At the RPBE ΔSCF on r2SCAN+rVV10 geometries level, a Hf atom (bonded to 4 F, and to Ru of the surface) of intact adsorbed HfF4 on bare Ru(0001) (coverage 0.99 per nm²) (remark: its lab check passed, but had no case like this; its calibration, in a metal, may not carry over; less sure for a transition metal in a compound) shows a Hf 4f7/2 core-level binding energy relative to E$_F$ (calibrated against one experimental peak) of 15.67 eV.
According to harmonic transition-state theory on RPBE//rev-vdW-DF2, the reaction Rh(acac)(CO)2* → Rh(CH3C(O)CHC(CH2)O)(CO)2* + H* on Rh(111) precovered with 5.1 O per nm² (1.57 nm² cell, acac: acetylacetonate) (remark: may be too fast, as any rise to the separated fragments isn't counted; the reactant is unbound in this method, so this means little) has a log₁₀ of the forward rate constant k$_f$ (s⁻¹) at 200 °C of 6.0, a log₁₀ of the forward rate constant k$_f$ (s⁻¹) at 300 °C of 7.1 and a log₁₀ of the forward rate constant k$_f$ (s⁻¹) at 400 °C of 7.9.
At the PBEsol ΔSCF on r2SCAN+rVV10 geometries level, an O atom (in ClMoO2; bonded to Mo, and to Al of the surface) of the adsorbed product of the step MoO2Cl2 → MoO2Cl* + Cl* on bare AlN(10$\bar{1}$0) surface (θ = 1.08 nm⁻²) (remark: its lab check passed, but had no case like this; the product may have lower forms) shows a binding energy E$_b$ of the oxygen 1s level with respect to the vacuum level of the surface without adsorbates (calibrated to one measured line) of 535.79 eV.
At the r2SCAN+rVV10//rev-vdW-DF2 level, the reaction Ni(Cp)* + H* → Ni* + CpH* on Ni/Si-terminated NiSi(111) (remark: this method puts whole depositions too far uphill) shows a reaction energy with each species adsorbed separately of 0.08 eV.
According to DFT-r2SCAN, the $\mathrm{H_{i}}$ defect in tetragonal ordered Ge$_{0.25}$Si$_{0.75}$ [#115] (ordered phase of the alloy) (remark: may be far off, from a poor partition) has a Q$_{Bader}$(H), q = +1 of -0.77 e and a Q$_{Bader}$(H), q = -1 of -0.59 e.
According to r2SCAN+rVV10, the NH$_2$ adsorption complex on O-terminated TiN(111), with the O overlayer continuing the N sublattice at 1 ML and one third of its atoms bonded to H (coverage 1.08 per nm², reacted: NH3 (with H from the surface, unbound)) (remark: not checked against measurements; an idealized termination; other products may be lower) has a reaction energy for chemisorption from the gas, with reaction at the surface (negative = exothermic) of -3.47 eV.
According to rev-vdW-DF2, the reaction cyclo[C(CH2CH3)CHCH(O)CHCHCH]* → PhEt* + O* on Mo(111) (PhEt: ethylbenzene) (remark: this method missed its lab check) has an energy barrier for the surface reaction from the adsorbed initial state of 0.22 eV.
At the r2SCAN-D4//ωB97X-D3(BJ) level, gaseous MoCl(CO)⁻ (quintet, anion of: carbonylchloromolybdenum) (remark: the triplet is spin-contaminated, so the true gap may differ much) shows an E$_{el}$(S = 1) − E$_{el}$(S = 2) of 0.50 eV.
According to DD-PBE0, F interstitial in amorphous In-Ga-Zn-O (In:Ga:Zn = 2:3:1) (at a site where it rests at charge -1 as a fluoride ion, with F bonded to Zn at 2.10 Å, In at 2.18 Å, In at 2.55 Å, In at 2.63 Å, Fermi level at the conduction band minimum, against ½F2) (remark: a learned potential made the glass; not checked against measurements; one site in one model) has a formation energy in charge state -1 of -3.60 eV.
At the ωB97M-V/SMD//B3LYP-D4 with no outer waters level, [Bi(C$_3$H$_4$N$_2$)(OH)(H$_2$O)$_5$]²⁺ in aqueous solution (distorted pentagonal bipyramidal, singlet, ligand bound by 1 ring N, protonated at ring N; ligand, in any protonation state: imidazole) shows a q$_{IAO}$(Bi) of 1.74 e, an intrinsic atomic orbital charge on the imidazole ligand of 0.28 e, a mean IAO partial charge on the H₂O ligands of 0.11 e, a net IAO charge on coordinated hydroxide of -0.56 e and a maximum hydrogen IAO charge of 0.433 e.
According to a collision-limit estimate on ωB97M(2)//PBE0-D3(BJ), the gas-phase reaction MnCp(CO)2(PEt3) → MnCp(CO)(PEt3) + CO (remark: not checked against measurements; the functionals disagree widely; far from the other functionals) has a log10 of an upper bound on the high-pressure rate constant in s⁻¹ at 200 °C of -15.3, a log10 of an upper bound on the high-pressure rate constant in s⁻¹ at 300 °C of -9.2 and a log10 of an upper bound on the high-pressure rate constant in s⁻¹ at 400 °C of -4.9.
According to RPBE on r2SCAN+rVV10 geometries, a short-circuited Pt(001)/PbTiO$_3$(001)/Pt(001) capacitor with a tetragonal P4mm film (16 cation planes thick, ending in TiO2 below and PbO above, fcc Pt strained to fit the film, abrupt single-domain model) (remark: not checked against measurements) has an energy difference between polarization states (up minus down) of -1.99 J/m2.
According to r2SCAN+rVV10, one Ar atom in amorphous HfSiO4 (at one cell's bottleneck, in a ring of 4 Hf, 2 Si and 6 O atoms, centred 2.01 Å from the nearest atom of the undisturbed glass, closest contact Ar to O 2.61 Å, at the transition state) (remark: a learned potential made the glass; the top is approximate, as no saddle converged) has a highest harmonic normal-mode frequency of the gas species with the glass network fixed of 270 cm-1 and a 2nd highest harmonic eigenfrequency of the guest with the glass immobilised of 160 cm-1.
At the HSE06 ΔSCF on r2SCAN geometries level, an O atom (of a hydroxyl; neighbours Zn at 2.01 Å (which has 4 O), In at 2.12 Å (5 O); H at 0.971 Å; 0.97 Å from the defect) at interstitial H (charge -1; as a hydroxyl; nearest metals Zn at 2.4 Å, Zn at 2.5 Å, In at 2.7 Å, In at 2.7 Å and In at 3.5 Å) in amorphous In-Zn oxide (In:Zn = 5:1) (remark: a learned potential made the glass; it may ionize in a larger cell; metals trap two of the electrons, and in HSE06 such forms are almost never as stable as charge +1; includes a lasting rearrangement of the glass; without the cell's charged background, about 0.2 eV higher per unit of positive charge) shows a ΔE$_B$(O 1s) with respect to the pristine-film O average of 1.37 eV.
According to HSE06 on r2SCAN geometries, an O atom (bonded to 2 In and 1 Ga; 3.08 Å from the defect) at interstitial H (charge -1; as H on metal; nearest metals Ga at 1.6 Å, Ga at 2.4 Å, Ga at 2.7 Å, Ga at 2.8 Å and Zn at 3.4 Å) in amorphous InGaZnO_x (In/Ga/Zn molar ratio 1/2/1) (remark: such values missed their lab check; a learned potential made the glass; usually not the lowest form at this charge) has an electric quadrupole coupling constant C_Q of the O-17 nucleus of 5.88 MHz.
According to RPBE//rev-vdW-DF2, AlFI$_2$ adsorbed on the Al-terminated (110) surface of γ-TiAl (remark: the same calculation in rev-vdW-DF2 missed its lab check on binding energies; some starts fell apart, so it may be short-lived) has a ΔG$_{ads}$ (harmonic approximation, 200 °C, 10 Pa) of -0.13 eV, a ΔG$_{ads}$ (harmonic approximation, 300 °C, 10 Pa) of 0.14 eV and a ΔG$_{ads}$ (harmonic approximation, 400 °C, 10 Pa) of 0.41 eV.
According to RPBE//r2SCAN+rVV10, the reaction Ge2H6(g) → GeH3* + GeH3* (dissociative adsorption) at two neighbouring rebonded atoms at a step's foot (bare Ge and bare Ge) on otherwise H-covered Si(001)-2×1 with rebonded SB steps (4.73 nm² cell) (remark: not checked against measurements) has a binding energy before reaction (negative if bound) of 0.02 eV and an overall reaction energy, from the separated reactants to the product of -1.62 eV.
At the transition-state theory with Eckart tunneling on r2SCAN-D4//ωB97X-D3(BJ) level, the gas-phase ligand-exchange reaction TiBr$_4$ + Al(C$_2$H$_5$)$_3$ → Ti(C$_2$H$_5$)Br$_3$ + Al(C$_2$H$_5$)$_2$Br (remark: not checked against measurements; overstated, as the saddle lies below the reactants) shows a log10 of the bimolecular rate constant in cm³/(molecule·s) at 100 °C (high-pressure limit) of -15.3, a log10 of the bimolecular rate constant in cm³/(molecule·s) at 200 °C (high-pressure limit) of -15.3, a log10 of the bimolecular rate constant in cm³/(molecule·s) at 300 °C (high-pressure limit) of -15.3 and a log10 of the bimolecular rate constant in cm³/(molecule·s) at 400 °C (high-pressure limit) of -15.3.
According to r2SCAN-D4/SMD//B3LYP-D4, aqueous Si-N bond scission in Si(NH$_2$)(OH)$_2$-NHSiH$_3$ (a cluster representing silicon nitride) by HF in the presence of H$_3$O⁺ (3 additional explicit water molecules, 1 M preassociated etchant, associative pathway) (remark: this method missed its lab check) has a ΔG$_{RC}$ relative to isolated reactants (T = 25 °C) of -24.2 kJ mol⁻¹, a first transition-state free energy referenced to the reactants at infinite separation (silicon–fluorine bond formation, 25 °C) of -10.5 kJ mol⁻¹, a ΔG(INT1, adduct) at 25 °C relative to separated reactants of -58.2 kJ mol⁻¹, a TS2 free energy referenced to the free reactants (H-transfer step, T = 25 °C) of -54.1 kJ mol⁻¹, a ΔG(separated reactants → adduct Int2) at 25 °C of -73.8 kJ mol⁻¹ and a Gibbs free energy change from the separated reactants to the product complex at 25 °C of -112.8 kJ mol⁻¹.
At the optB88-vdW//rev-vdW-DF2 level, the reaction Ir(acac)3(g) + 24 H2O(g) → Ir(s) + 15 CO2(g) + 69/2 H2(g) (acac: acetylacetonate) (remark: this method missed its lab check, putting depositions too far uphill) shows a ZPE-uncorrected reaction energy (electronic energies only) of 11.40 eV, a reaction free energy ΔG(T = 200 °C, p$_i$ = 1 bar for each gas) of -8.12 eV, a reaction free energy ΔG(T = 300 °C, p$_i$ = 1 bar for each gas) of -10.86 eV and a reaction free energy ΔG(T = 400 °C, p$_i$ = 1 bar for each gas) of -13.70 eV.
At the HSE06 ΔSCF on r2SCAN+rVV10 geometries level, a C atom (in C4H12NSi; bonded to 3 H and C; one of 2 alike) of the adsorbed product of the step O-H* + SiH2(NEt2)2 → O-SiH2(NEt2)* + HNEt2 on hydroxylated monoclinic ZrO2(-111), with 4.5 bridging OH per nm² (coverage 0.75 per nm²) (remark: not checked against measurements; the product may have lower forms) shows a core-level C 1s binding-energy shift (relative to C bonded to 3 H and C in gaseous SiH2(NEt2)2) of -0.56 eV.
According to harmonic transition-state theory on RPBE//rev-vdW-DF2, the reaction Mo(HCl)NCl3* → MoNCl3* + HCl* on Mo/N-terminated β-Mo2N(001) (remark: only an estimate, as no saddle converged) has a log₁₀ of the forward rate constant k$_f$ (s⁻¹) at 200 °C of 12.4, a log₁₀ of the forward rate constant k$_f$ (s⁻¹) at 300 °C of 12.4, a log₁₀ of the forward rate constant k$_f$ (s⁻¹) at 400 °C of 12.4 and a lg(k$_{rev}$/s⁻¹) at 300 °C, site-normalised, unit coverages of 10.3.
At the r2SCAN ΔSCF on r2SCAN+rVV10 geometries level, a C atom (in C4H10AlO; bonded to 3 H and Al) of the adsorbed product of the step O-H* + AlMe2(OiPr) → O-AlMe(OiPr)* + CH4 on (0001)-oriented α-Al$_2$O$_3$ with its surface hydroxylated to 15.3 bridging OH per nm² (θ = 0.73 nm⁻²) (remark: not checked against measurements; the product may have lower forms) shows a C 1s core-level shift with respect to C bound to 3 H and Al in gaseous dimethylaluminum isopropoxide of -2.09 eV, an initial-state part of the C 1s shift (relative to C bonded to 3 H and Al in gaseous AlMe2(OiPr)) of -1.23 eV and a final-state (screening) part of the C 1s shift (relative to C bonded to 3 H and Al in gaseous AlMe2(OiPr)) of -0.86 eV.
At the r2SCAN-D4//ωB97X-D3(BJ) level, the gas-phase dissociation InMe2(vinyl) → InMe2 + C2H3 (remark: not checked against measurements) shows a bond dissociation energy at 0 K of 2.77 eV.
At the HSE06 ΔSCF on r2SCAN+rVV10 geometries level, a C atom (bonded to 3 H and C) of gaseous acetonitrile (MeCN) (free molecule) shows a C 1s binding energy (referenced to the vacuum level, calibrated to one measured line) of 292.80 eV and a shift in C 1s core ionisation energy relative to carbon attached to 4 H in CH$_4$ gas of 1.96 eV.
According to transition-state theory on ωB97M-V//r2SCAN+rVV10 with a CCSD(T) cluster correction, the etch step (*Si)2(*SiH)SiH + CF2(g) → (*Si)(*SiH)SiH-CF2-*Si (CF2 inserting into the Si-Si back bond) on silicon (100)-(2×1) with a single hydrogen on each dimer atom (1.18 nm² surface cell) (remark: r2SCAN+rVV10 missed its lab check on barriers) has a log10 of the rate per vacant site in s⁻¹ for barrier crossing from the gas phase, 1 Torr and 25 °C of -8.5, a log10 of the rate per vacant site in s⁻¹ for barrier crossing from the gas phase, 1 Torr and 250 °C of -4.4, a log10 of the rate per vacant site in s⁻¹ for barrier crossing from the gas phase, 1 Torr and 600 °C of -2.1, a log10 of the rate constant (s⁻¹) from the adsorbed state at 25 °C of -1.2 and a log10 of the rate constant (s⁻¹) from the adsorbed state at 250 °C of 3.8.
At the r2SCAN-D4/SMD//B3LYP-D4 with no outer waters level, the formation of [WO(C$_2$O$_4$)(OH)$_2$(H$_2$O)] from [WO$_2$(OH)$_2$(H$_2$O)$_2$] and C$_2$H$_2$O$_4$ in aqueous solution with release of 2 H$_2$O (ligand, in any protonation state: oxalate) (remark: not checked against measurements, and ωB97M-V/SMD's mean absolute error on binding constants is 8.1 log units) shows a decadic logarithm of K$_{eq}$ at 25 °C of 5.1.
At the optB88-vdW//r2SCAN+rVV10 level, the reaction N-H* + Ru(tmm)(CO)3 → N-Ru(CO)3(tmm·H)* (Ru(tmm)(CO)3 = tricarbonyl(trimethylenemethane)ruthenium) at a full inhibitor layer of benzenethiol (bound by PhSH + NH2* → C6H5S* + NH3; 3.4 per nm²), less one molecule per cell, on amorphous Si3N4 with 4.3 NH2 and 4.3 NH per nm² (1.16 nm² cell) (remark: not checked against measurements; its edge-sharing tetrahedra may be unusually reactive; one patch of a glass that a learned potential made; the slab has a lower form) shows a TS energy relative to separated reactants of 0.71 eV, an activation energy E$_a$ referenced to the adsorbed state of 1.40 eV, a ΔE‡ shift of the TS level by the inhibitor (inhibited − uninhibited, best site on each) of 0.58 eV and a ΔE$_r$ for forming the adsorbed products from the non-interacting reactants of -0.05 eV.
At the DFT-r2SCAN level, an O atom (bonded to 1 In, 1 Ga and 1 Zn; 2.97 Å from the defect) at interstitial H (charge +1; as a hydroxyl; nearest metals Zn at 2.5 Å, Ga at 2.6 Å, In at 2.6 Å, Zn at 2.9 Å and In at 3.1 Å) in amorphous InGaZnO4 (cooled at 270 K/ps) (remark: not checked against measurements; a learned potential made the glass; without the cell's charged background, about 0.2 eV higher per unit of positive charge; with the core hole its sign may differ) shows an O 1s binding energy shift without final-state effects, relative to the O average in the defect-free film of -0.36 eV and an initial-state oxygen 1s core-electron binding energy minus that of the same atom without the defect of 0.10 eV.
At the transition-state theory on optB88-vdW//r2SCAN+rVV10 level, the reaction HfCp(OMe)3 → Hf(C5H5)(OMe)2* + OMe* (HfCp(OMe)3 = (cyclopentadienyl)trimethoxohafnium) on clean copper (111) surface (0.88 nm² supercell, gas pressure 10 Pa) (remark: r2SCAN+rVV10 missed its lab check on sticking probabilities; crowded by its periodic images) shows a log10 of the first-order rate constant for reaction of the adsorbed species, in s⁻¹, at 250 °C of 5.7.
At the DFT-r2SCAN level, cubic indium arsenide [#216] (under uniaxial tension along [111], all other stress components relaxed) (remark: on a k-mesh that may miss the band edges) shows a theoretical band gap at 12.5% tensile strain of 0.00 eV, a theoretical band gap at 15% tensile strain of 0.00 eV, a theoretical band gap at 16.4% tensile strain of 0.00 eV, a theoretical band gap at 17.5% tensile strain of 0.00 eV, a theoretical band gap at 18.8% tensile strain of 0.00 eV and a theoretical band gap at 20% tensile strain of 0.00 eV.
According to RPBE on r2SCAN geometries, vacancy-assisted silver migration in hexagonal titanium diboride [#191] (Ti-site species + V_Ti pair, chemical-potential range cut off by elemental precipitation or spontaneous vacancies, stability against other compounds not imposed) (remark: the same calculation in r2SCAN missed its lab check; may not be converged with the cell's size; diffusion in real samples may be far faster) has a diffusion activation energy at the equilibrium vacancy concentration under Ti-rich conditions of 9.75 eV and a diffusion activation energy at the equilibrium vacancy concentration under B-rich conditions of 6.65 eV.